crystal; case; method; remark; O 1s XPS binding energy shift vs. the mean over O atoms in the defect-free film [eV]
non-crystalline Ga2O3; O atom (neighbours Ga at 1.81 Å (which has 4 O), Ga at 1.84 Å (4 O), Ga at 1.95 Å (4 O)), sample 7, generated by quenching, no defect introduced; HSE06 ΔSCF on r²SCAN geometries; "not checked against measurements; a learned potential made the glass"; 0.71